Formula, Symmetry, Method, Volume per atom [Å3/atom]
Sr2Ca3Pt2, C2/m, mBEEF, 32.6
Pd2Co9Fe, P3m1, PET-OMat-S (machine-learned potential), 11.7
B2 AlPd, -, MS1, 14.1
NaBa2Sr2B3N6, Fmmm, rev-vdW-DF2, 16.6